Computed values

O interstitial defect in the vicinity of the orthorhombic HfO2(100)/a-SiO2 interface, 6.2 Å into the amorphous SiO2 from interface 2, bonded to 2 Si at charge 0, bonded to 2 Si at charge -2; DFT-HSE06 (remark: one site in one model; a metastable level; the defect moves or rebonds away from this site; its depth differs with its charge; this method missed its lab check); thermodynamic transition level (0/-1) with respect to the valence band maximum of orthorhombic HfO2 3.20 eV; transition level below conduction band of orthorhombic HfO2 (0/-1) 2.83 eV; 0/-1 CTL referenced to the VBM of amorphous SiO2 3.72 eV; conduction band minimum of amorphous SiO2 minus the (0/-1) charge transition level 3.75 eV; thermodynamic transition level (-1/-2) with respect to the valence band maximum of orthorhombic HfO2 2.54 eV; transition level below conduction band of orthorhombic HfO2 (-1/-2) 3.49 eV